DFT-PBEsol run on tetragonal ordered GeS0.75Se0.25 (I4/mmm, no. 139) finished: formation energy per atom = -0.3 eV per atom